{"compound": "diffusion of the pair of substitutional S and a vacancy on Si sites along the Σ5 (210)[001] symmetric tilt grain boundary in fluorite NiSi2", "method": "r2SCAN", "remark": "not checked against measurements", "segregation energy relative to the same defect in bulk NiSi2 (negative = favourable) [eV]": -0.99}